r²SCAN+rVV10 predicts that the etch step (*O)2(*S)SiF + HF(g) + HF(g) → (*O)2SiF2 + *SH + HF(g) (HF breaking the Si-S back bond, with a second HF as the proton's relay; S in place of one of the site's O neighbours) on low-cristobalite SiO2(101) carrying 4.9 single silanol (≡Si–OH) sites per nm² (computational cell spanning 1.63 nm² in the surface plane) (remark: charges from the smooth valence density) has a Bader charge of the reacting Si atom at the transition state of 3.16 e and a Bader charge of the reacting S atom at the transition state of -1.15 e.
r²SCAN+rVV10 gives the reaction C2H3O2* + H2O → AcOH + OH* at a full inhibitor layer of acetic acid (bound by AcOH + NH2* → C2H3O2* + NH3; 4.3 per nm²) on amorphous Si3N4 with 4.3 NH2 and 4.3 NH per nm² (1.16 nm² cell) (remark: one patch of a glass that a learned potential made; the saddle covers only part of the step; the slab has a lower form; the top comes before the co-reactant splits) a Bader charge of the reacting Si atom at the transition state of 3.18 e and a Bader charge of the reacting H atom at the transition state of 0.63 e.